r2SCAN meta-GGA gives interstitial O at the Σ3 (112)[1-10] symmetric tilt grain boundary in rock-salt TiN (most stable interstitial site, one solute atom per 0.88 nm²) (remark: not checked against measurements) a segregation energy from the TiN lattice interior, interstitial reference site (negative = stable segregation) of -5.61 eV.